Simulation summary

ordered MgS₀.₅Se₀.₅ (P4̄m2, tetragonal), ε = +1% along [110], all other strain components zero by PBEsol → total energy per atom referenced to zero strain 0.471 meV per atom, uniaxial stress σ (positive in tension) 0.651 GPa
WMo3S8 (Pmm2), +2% biaxial strain in the (010) plane by r²SCAN+D3(BJ) → total energy per atom referenced to zero strain 12.18 meV per atom, average of the two in-plane principal stresses (tension taken as positive) 5.504 GPa
rock-salt TiN (Fm-3m), +2% biaxial strain in the (001) plane by GFN1-xTB (tight binding) → total energy per atom referenced to zero strain 9.177 meV per atom, average of the two in-plane principal stresses (tension taken as positive) 7.078 GPa
GaAlP2 (Cm), +2.4% uniaxial strain along [010], other dimensions held by SevenNet-l3i5 (machine-learned potential) → total energy per atom referenced to zero strain 4.933 meV per atom, uniaxial stress σ (positive in tension) 3.104 GPa
karrooite (MgTi2O5) (Cmcm), +1% biaxial strain in the (001) plane by rigid-ion Morse (force field) → total energy per atom referenced to zero strain 2.447 meV per atom, average of the two in-plane principal stresses (tension taken as positive) 3.313 GPa
PbAu₂ (Fd3̄m, cubic), ε_biax = +2% in the (001) plane, all other strains zero by PET-OMat-S (machine-learned potential) → total energy per atom referenced to zero strain 8.732 meV per atom, average of the two in-plane principal stresses (tension taken as positive) 2.951 GPa
ordered Si₀.₅Ge₂.₅N₄ (Pm, monoclinic), +1.5% isotropic strain within the (001) plane by r2SCAN → total energy per atom referenced to zero strain 6.262 meV per atom, average of the two in-plane principal stresses (tension taken as positive) 5.641 GPa
β-trisilicon tetranitride, +1.6% isotropic strain within the (0001) plane by PBE+D3 → total energy per atom referenced to zero strain 9.035 meV per atom, average of the two in-plane principal stresses (tension taken as positive) 8.414 GPa